{"formula": "gaseous Te(NH2)(NEt2)", "case": "name: amido(diethylamido)tellurium", "xc": "ωB97M-V without VV10//ωB97X-D3(BJ)", "remark": "not checked against measurements", "static electronic polarizability (αxx + αyy + αzz)/3 [Å³]": 16.1}
{"formula": "gaseous Hf(NMe2)3(OSiH3)", "case": "name: tris(dimethylamido)(siloxo)hafnium", "xc": "ωB97M-V without VV10//ωB97X-D3(BJ)", "remark": "not checked against measurements", "static electronic polarizability (αxx + αyy + αzz)/3 [Å³]": 26.3}
{"formula": "gaseous CrO2(NMe2)2", "case": "name: bis(dimethylamido)dioxochromium", "xc": "ωB97M-V without VV10//ωB97X-D3(BJ)", "remark": "not checked against measurements", "static electronic polarizability (αxx + αyy + αzz)/3 [Å³]": 17.4}
{"formula": "gaseous SbH2(NEt2)", "case": "name: (diethylamido)dihydridoantimony", "xc": "ωB97M-V without VV10//ωB97X-D3(BJ)", "remark": "not checked against measurements", "static electronic polarizability (αxx + αyy + αzz)/3 [Å³]": 15.3}
{"formula": "gaseous Ru(CO)(tBu-dad)", "case": "name: carbonyl(1,4-di-tert-butyl-1,4-diazabutadiene)ruthenium", "xc": "ωB97M-V without VV10//ωB97X-D3(BJ)", "remark": "not checked against measurements; a ground state's spin is unsure", "static electronic polarizability (αxx + αyy + αzz)/3 [Å³]": 29.3}
{"formula": "gaseous Ti(NCO)(NMe2)3", "case": "name: tris(dimethylamido)(isocyanato)titanium", "xc": "ωB97M-V without VV10//ωB97X-D3(BJ)", "remark": "not checked against measurements", "static electronic polarizability (αxx + αyy + αzz)/3 [Å³]": 25.4}
{"formula": "gaseous Cr(CO)4(CNMe)", "case": "name: tetracarbonyl(methyl isocyanide)chromium", "xc": "ωB97M-V without VV10//ωB97X-D3(BJ)", "remark": "not checked against measurements", "static electronic polarizability (αxx + αyy + αzz)/3 [Å³]": 20.4}
{"formula": "gaseous TeMe(OtBu)", "case": "name: (tert-butoxo)(methyl)tellurium", "xc": "ωB97M-V without VV10//ωB97X-D3(BJ)", "remark": "not checked against measurements", "static electronic polarizability (αxx + αyy + αzz)/3 [Å³]": 16.2}
{"formula": "gaseous SbMe2(OSiMe3)", "case": "name: dimethyl(trimethylsiloxo)antimony", "xc": "ωB97M-V without VV10//ωB97X-D3(BJ)", "remark": "not checked against measurements", "static electronic polarizability (αxx + αyy + αzz)/3 [Å³]": 19.9}
{"formula": "gaseous ScCl3(NMe3)", "case": "name: trichloro(trimethylamine)scandium", "xc": "ωB97M-V without VV10//ωB97X-D3(BJ)", "remark": "not checked against measurements", "static electronic polarizability (αxx + αyy + αzz)/3 [Å³]": 17.9}
{"formula": "gaseous MgCp(SiH3)", "case": "name: (cyclopentadienyl)(silyl)magnesium", "xc": "ωB97M-V without VV10//ωB97X-D3(BJ)", "remark": "not checked against measurements", "static electronic polarizability (αxx + αyy + αzz)/3 [Å³]": 16.8}
{"formula": "gaseous CuF(hfac)", "case": "name: fluoro(hexafluoroacetylacetonato)copper", "xc": "ωB97M-V without VV10//ωB97X-D3(BJ)", "remark": "not checked against measurements", "static electronic polarizability (αxx + αyy + αzz)/3 [Å³]": 14.5}